{"compound": "Al2O3-on-GaN heterostructure with (0001) substrate orientation", "system": "O vacancy with added 2 H (charge +4; 1.7 Å into the amorphous Al2O3 from the interface at the Ga face (0001) of GaN; nearest its centre are O at 1.0 Å, Al at 1.4 Å and H at 2.0 Å) in a stack", "method": "PBEsol on HSE06 geometries", "remark": "atoms' shifts narrowly missed their lab check; one small model of the interface; the glass has partly ordered; includes a wider rearrangement of the stack; the passivant doesn't stay bonded at the defect", "defect-induced initial-state ΔEB(Al 2p) for one atom at a distance of 3.6 Å from the defect center [eV]": 1.89, "defect-induced initial-state ΔEB(O 1s) for one atom at a distance of 3.7 Å from the defect center [eV]": 1.28, "defect-induced initial-state ΔEB(O 1s) for one atom at a distance of 3.8 Å from the defect center [eV]": 1.21, "defect-induced initial-state ΔEB(Al 2p) for one atom at a distance of 3.8 Å from the defect center [eV]": 1.41, "defect-induced initial-state ΔEB(Al 2p) for one atom at a distance of 3.9 Å from the defect center [eV]": 1.45, "defect-induced initial-state ΔEB(O 1s) for one atom at a distance of 3.9 Å from the defect center [eV]": 1.50}